Simulation summary

GGA-PBEsol run on Mg3Cd3S2Se4 [P-3m1, No. 164] finished: calculated density = 5.362 g/cm^3, average distance from each atom to its closest neighbor = 2.719 Å, unit cell dimension a = 3.866 Å, c lattice constant = 18.91 Å, ⟨d_NN⟩ (Mg site, 6-fold coordination) = 2.727 Å
MACE-MPA-0 (machine-learned potential) run on PtTi3N [Pm-3m, No. 221] finished: B_0 = 191 GPa
PET-MAD-S 1.6 (machine-learned potential) run on AgBSe2 [Cc] finished: average volume per atom = 24 Å^3/atom
HSE run on Al3IrRu4Ti2 [P4mm, No. 99] (remark: doubtful: it includes the strain energy of another functional's geometry) finished: ΔE_f = -1.0 eV per atom